{"compound": "MgO2", "space_group": "R-3m", "system": "+1.8% shear strain between [1-100] and [0001]", "method": "PBEsol", "strain energy [meV atom⁻¹]": 0.569, "shear stress σs [GPa]": 1.015}